Formula & System & Theory & Remark & Core-level Hf 4f7/2 binding-energy shift (relative to the substrate's own line) [eV] \\
\hline
HfO2(-111) (monoclinic, fluorinated, F coverage 18.3 nm⁻²) & surface Hf atom (bonded to 4 O and 4 F; 2.4 Å below the adsorbate-free surface's top heavy atom) beside reacted AlHMe2 (split into CH3Al (on F) and CH4 (with no bond to the surface)), surface concentration Γ = 0.76 nm⁻² & HSE06 ΔSCF on r2SCAN+rVV10 geometries & its lab check passed, but had no case like this; the surface is metastable, as it has a lower form; other products may be lower; less sure, as electrons probably drifted into a level that the hole pulls down; less sure for a transition metal in a compound & -1.00 \\